DFT results

Calculations on the reaction O-H* + Si2Cl6 → O-Si(SiCl3)Cl2* + HCl (first ligand exchange; SiCl3 = trichlorosilyl) on dried amorphous SiO2, with strained, exposed Si and 1.4 free OH per nm² (1.45 nm² cell) with transition-state theory on r2SCAN+rVV10 (remark: this method missed its lab check on barriers; one patch of a glass that a learned potential made) yield a common logarithm of the reaction rate in s⁻¹ per open site under 1 Torr of reactant gas at 100 °C of -2.9, a common logarithm of the reaction rate in s⁻¹ per open site under 1 Torr of reactant gas at 200 °C of -2.5, a common logarithm of the reaction rate in s⁻¹ per open site under 1 Torr of reactant gas at 300 °C of -2.3 and a common logarithm of the reaction rate in s⁻¹ per open site under 1 Torr of reactant gas at 400 °C of -2.1.
Calculations on the etch step (*Ge)2(*GeH)GeBr + HCl(g) → (*Ge)2GeBrCl + *GeH2 (HCl breaking the Ge-Ge dimer bond) on germanium (100) surface in the 2×1 reconstruction with one hydrogen atom at each end of every dimer (lateral cell size: 1.28 nm²) with transition-state theory on HSE06-D3(BJ)//r2SCAN+rVV10 with a ωB97M-V cluster correction (remark: r2SCAN+rVV10 missed its lab check on barriers; a lower path may exist) yield a log10 of the elementary-step rate per free surface site in s⁻¹ from the gas at p = 1 Torr and T = 25 °C of -21.9, a log10 of the elementary-step rate per free surface site in s⁻¹ from the gas at p = 1 Torr and T = 250 °C of -11.1, a log10 of the elementary-step rate per free surface site in s⁻¹ from the gas at p = 1 Torr and T = 600 °C of -5.3, a log₁₀ of the surface reaction rate constant k (s⁻¹) from the adsorbed state at 25 °C of -16.0 and a log₁₀ of the surface reaction rate constant k (s⁻¹) from the adsorbed state at 250 °C of -3.9.
Calculations on the reaction N-AlMe(NH2)* + NH3 → N-Al(NH2)2* + CH4 (co-reactant's ligand exchange; following N-H* + AlMe3 → N-AlMe2* + CH4 and then N-AlMe2* + NH3 → N-AlMe(NH2)* + CH4; the grafted Al is bonded to one N and two NH2 of the surface) on β-phase Si3N4(0001) at coverages of 6.0 NH2 nm⁻² and 6.0 NH nm⁻² (computational cell spanning 1.50 nm^2) with transition-state theory on rev-vdW-DF2//r2SCAN+rVV10 (remark: r2SCAN+rVV10 missed its lab check on barriers) yield a common logarithm of the reaction rate in s⁻¹ per open site under 1 Torr of reactant gas at 100 °C of -11.9, a common logarithm of the reaction rate in s⁻¹ per open site under 1 Torr of reactant gas at 200 °C of -8.8, a common logarithm of the reaction rate in s⁻¹ per open site under 1 Torr of reactant gas at 300 °C of -6.8, a common logarithm of the reaction rate in s⁻¹ per open site under 1 Torr of reactant gas at 400 °C of -5.3, a log10 k for the surface reaction of the adsorbed reactant (k in s⁻¹, 100 °C) of -7.5 and a log10 k for the surface reaction of the adsorbed reactant (k in s⁻¹, 200 °C) of -3.4.